Co5Ga4Ge in P4/mmm, no. 123 / DFT-r2SCAN (remark: the magnetic order is undecided) / magnetization M 0.11 Bohr magnetons per atom
Ti2SnO6 in P-31m / DFT-r2SCAN / density 5.33 g/cm³ / formation energy with respect to competing phases 45 meV per atom / E_coh 6.09 eV atom⁻¹
KCuPO4·H2O in P21/c / r2SCAN+U / maximum local magnetic moment 0.70 Bohr magnetons / magnetic polarization J 0.00 T / energy of the lowest non-ferromagnetic order relative to the ferromagnetic state -15 meV per magnetic atom
AlAsO4·H2O in P-1, no. 2 / DFT-r2SCAN / magnetization M 0.00 Bohr magnetons per atom
CuCdGaS3 in Cm, no. 8 / DFT-r2SCAN / high-frequency dielectric constant ε_∞ (r2SCAN) 6.92
chalcopyrite CuInS2(1 1 0) slab / r2SCAN+rVV10 / ionization potential (IP) 5.22 eV; vs measured: CuInS2 (I-42d): ionisation energy 5.05 eV
TiV2O4 in Fd-3m, no. 227 / r2SCAN+U / maximum local magnetic moment 2.13 Bohr magnetons / magnetic polarization J 0.00 T / energy of the lowest non-ferromagnetic order relative to the ferromagnetic state -210 meV per magnetic atom
TbAgGa2 in Cmcm, no. 63 / DFT-r2SCAN / heat of formation -0.53 eV atom⁻¹
Sc2Fe in I4/mmm, no. 139, compare: elements / RPBE / RPBE equilibrium volume 19.45 Å³/atom / formation energy computed using the RPBE functional -0.108 eV atom⁻¹ / highest RPBE on-site magnetic moment 0.00 Bohr magnetons
BeCdGe2As4 in I-4, no. 82 / DD-RSH-CAM with spin-orbit coupling / calculated DD-RSH-CAM minimum direct gap minus fundamental gap 0.12 eV
La2Si3O9 in P63/m / DFT-r2SCAN / high-frequency dielectric constant ε_∞ (r2SCAN) 3.02
Hg4CdTe5 in P3m1 / r2SCAN+rVV10 / density 7.42 g/cm³ / formation energy with respect to competing phases 8 meV per atom / E_coh 1.91 eV atom⁻¹
CuRuO4 in Pnc2, no. 30 / r2SCAN+DMFT at 600 K / magnetic-ion share of the DMFT DOS at the gap edge where that share is smaller (0 if gapless or if a wide band sets the gap) 0.00 %
NaCl-type NdTe, without spin polarization / DFT-r2SCAN / B_0 63 GPa
CoPtO2 in R-3m / the RPA on the volume (on r2SCAN's orbitals) / RPA equilibrium volume 10.36 Å³/atom
Sc2OSe2 in Pnma, no. 62 / DFT-r2SCAN / density 4.68 g/cm³ / formation energy with respect to competing phases 60 meV per atom / E_coh 5.73 eV atom⁻¹